First-principles data

Q: What does PBEsol give for ordered Zr<sub>0.75</sub>Ti<sub>0.25</sub>O<sub>2</sub> in No. 215 (+2.4% biaxial strain in the (001) plane)?
A: The strain energy per atom is 15.22 meV per atom and the avg. in-plane stress (+ = tension) is 9.400 GPa.